First-principles data

A neutral scandium vacancy in tetragonal ScTiCu₄Al₂ (space group P4/mmm, #123) (32-atom cell, from the pure elements) was studied in OFR2 (remark: doubtful: it includes the strain energy of another functional's geometry), where its defect formation energy equals 2.70 eV.